First-principles data

SiF₄ adsorbed on the fluorinated m-HfO₂(1̄11) surface with a surface F density of 18.3 nm⁻², coverage 0.76 per nm², intact by rev-vdW-DF2//r2SCAN+rVV10 (remark: not checked against measurements; the surface is metastable, as it has a lower form) → ΔE_ads (negative means binding) -0.25 eV